Computed values

According to DFT (r2SCAN), NiSnSe4 [Imma] has a mean Bader basin volume (Ni) of 10.7 Å³, a mean Bader basin volume (Sn) of 16.9 Å³ and a mean Bader basin volume (Se) of 29.1 Å³.
According to r2SCAN+rVV10, Ca5Bi2As [Pnma] has a mean Bader basin volume (Ca) of 16.3 Å³, a mean Bader basin volume (Bi) of 54.3 Å³ and a mean Bader basin volume (As) of 44.9 Å³.